## Cs2LiRhBr6 (P-3m1)
PBEsol results
static relative permittivity: 7.9

## As3SbSe2Te4 (R3m)
r2SCAN+rVV10 results
remark: doubtful: it includes the strain energy of another functional's geometry
ΔEf: -0.03 eV/atom

## TiAl₂ (P6/mmm, hexagonal)
PBEsol+DMFT results
highest long-lived on-site d-electron moment in the paramagnetic (PM) phase: 0.314 μB
maximum instantaneous local moment of a d shell: 1.690 μB
m*/m_band: 1.241

## NaYSe₂ (P3̄m1, trigonal)
HSE06 results
calculated lowest direct bandgap: 3.607 eV